| formula | system | theory | remark | result |
|---|---|---|---|---|
| amorphous HfO2 with 6.7 OH per nm² | reaction O-H* + Hf(NMe2)4 → O-Hf(NMe2)3* + HNMe2 (Hf(NMe2)4 = tetrakis(dimethylamido)hafnium) at a full inhibitor layer of pyrrole (bound by pyrrole + OH* → C4H4N* + H2O; 3.3 per nm²), less one molecule per cell,, 1.19 nm² cell, gas at 10 Pa | transition-state theory on rev-vdW-DF2//r2SCAN+rVV10 | not checked against measurements; one patch of a glass that a learned potential made; the top may be a constrained point on the way into the layer; with estimated vibrations | log10 of the net rate per site in s⁻¹ at 150 °C, for this reaction in the absence of competing ones 0.7; log10 of the net rate per site in s⁻¹ at 250 °C, for this reaction in the absence of competing ones -0.6; log10 of the net rate per site in s⁻¹ at 350 °C, for this reaction in the absence of competing ones -1.5 |
| amorphous SiO₂ with 4.1 OH/nm² | reaction Ir(MeCp)(chd) → Ir(MeCp)* + chd (Ir(MeCp)(chd) = (1,3-cyclohexadiene)(methylcyclopentadienyl)iridium), 10 Pa gas pressure, 1.45 nm² cell | transition-state theory on HSE06-D3(BJ)//r2SCAN+rVV10 | r2SCAN+rVV10 missed its lab check on sticking probabilities; one patch of a glass that a learned potential made; the adsorbed product is no minimum; the products lie above the transition state; the slab has a lower form; with estimated vibrations | log10 of the net rate per site in s⁻¹ at 150 °C, for this reaction in the absence of competing ones -34.3; log10 of the net rate per site in s⁻¹ at 250 °C, for this reaction in the absence of competing ones -26.9; log10 of the net rate per site in s⁻¹ at 350 °C, for this reaction in the absence of competing ones -21.9; log10 of the net rate per site in s⁻¹ at 450 °C, for this reaction in the absence of competing ones -18.3 |
| clean (100)-oriented TiN surface | reaction SiMe2(nOct)(NMe2) → C12H28NSi* + H* (by C-H scission, on the surface's metal atoms; SiMe2(nOct)(NMe2) = (dimethylamino)dimethyl(octyl)silane), 10 Pa gas pressure, 1.78 nm² cell | transition-state theory on optB88-vdW//r2SCAN+rVV10 | r2SCAN+rVV10 missed its lab check on sticking probabilities; assumes that the H is carried off; crowded by its periodic images; with estimated vibrations | log10 of the net rate per site in s⁻¹ at 150 °C, for this reaction in the absence of competing ones -6.8; log10 of the net rate per site in s⁻¹ at 250 °C, for this reaction in the absence of competing ones -3.2; log10 of the net rate per site in s⁻¹ at 350 °C, for this reaction in the absence of competing ones -2.9; log10 of the net rate per site in s⁻¹ at 450 °C, for this reaction in the absence of competing ones -3.1 |
| bare W(110) | reaction [C4H9S]* + Mo(PhEt)2 → [C4H9S]Mo(PhEt)* + PhEt (Mo(PhEt)2 = bis(ethylbenzene)molybdenum) at a full inhibitor layer of butanethiol (bound by BuSH → C4H9S* + ½ H2; 6.1 per nm²), less one molecule per cell,, 1.48 nm² cell, gas at 10 Pa | transition-state theory on r2SCAN+rVV10 | not checked against measurements; a structure isn't fully relaxed; from a constrained structure, not a true saddle; the final products' energy is unknown; the reference layer relaxed to a lower form; with estimated vibrations | log10 of the net rate per site in s⁻¹ at 150 °C, for this reaction in the absence of competing ones -57.7; log10 of the net rate per site in s⁻¹ at 250 °C, for this reaction in the absence of competing ones -47.2; log10 of the net rate per site in s⁻¹ at 350 °C, for this reaction in the absence of competing ones -40.1 |
| bare copper(111) | reaction Ru(tmm)(CO)3 → Ru(tmm)(CO)2* + CO* (Ru(tmm)(CO)3 = tricarbonyl(trimethylenemethane)ruthenium) at a full inhibitor layer of HCOOH (bound by HCOOH → CHO2* + ½ H2; 6.7 per nm²), less one molecule per cell,, 10 Pa gas pressure, 1.48 nm² cell | transition-state theory on rev-vdW-DF2//r2SCAN+rVV10 | not checked against measurements; from a constrained structure, not a true saddle; the inhibitors move aside, over an unknown barrier; the product can fall back, so it assumes a further step that takes 1 s; the top may be a constrained point on the way into the layer; with estimated vibrations | log10 of the net rate per site in s⁻¹ at 150 °C, for this reaction in the absence of competing ones -16.2; log10 of the net rate per site in s⁻¹ at 250 °C, for this reaction in the absence of competing ones -15.6; log10 of the net rate per site in s⁻¹ at 350 °C, for this reaction in the absence of competing ones -15.2 |